a-SiO$_{2}$ with an OH site density of 4.1 sites/nm², tetrakis(dimethylamido)titanium adsorbed on a full inhibitor layer of acetic acid (bound by AcOH + OH* → C2H3O2* + H2O; 3.4 per nm²), supercell area 1.45 nm², p$_{gas}$ = 10 Pa / transition-state theory on r2SCAN+rVV10 (remark: not checked against measurements; one patch of a glass that a learned potential made; the slab has a lower form; with estimated vibrations) / log10(θ) at adsorption-desorption equilibrium for the intact molecule, 250 °C, reactions ignored -8.7
clean Ru(0001) surface, tetrakis(tert-butoxo)hafnium adsorbed on a full inhibitor layer of aniline (bound by aniline → C6H6N* + ½ H2; 1.9 per nm²), less one molecule per cell,, supercell area 1.57 nm², p$_{gas}$ = 10 Pa / transition-state theory on r2SCAN+rVV10 (remark: not checked against measurements; with estimated vibrations) / log10(θ) at adsorption-desorption equilibrium for the intact molecule, 250 °C, reactions ignored -0.3
bare W(110), (cyclopentadienyl)tris(dimethylamido)hafnium adsorbed on a full inhibitor layer of hexafluoroacetylacetone (enol) (bound by Hhfac → C5HO2F6* + ½ H2; 2.0 per nm²), less one molecule per cell,, 1.48 nm² cell, gas at 10 Pa / transition-state theory on optB88-vdW//r2SCAN+rVV10 (remark: not checked against measurements; with estimated vibrations) / log10(θ) at adsorption-desorption equilibrium for the intact molecule, 250 °C, reactions ignored 0.0
amorphous Si$_{3}$N$_{4}$ with 4.3×10¹⁴ cm⁻² NH$_{2}$ and 4.3×10¹⁴ cm⁻² NH, tetraisopropoxohafnium adsorbed on a full inhibitor layer of acetylacetone (enol) (bound by Hacac + NH2* → C5H7O2* + NH3; 3.4 per nm²), supercell area 1.16 nm², p$_{gas}$ = 10 Pa / transition-state theory on ωB97M-V//r2SCAN+rVV10 (remark: not checked against measurements; crowded by its periodic images; one patch of a glass that a learned potential made; the slab has a lower form; with estimated vibrations) / log10(θ) at adsorption-desorption equilibrium for the intact molecule, 250 °C, reactions ignored -5.0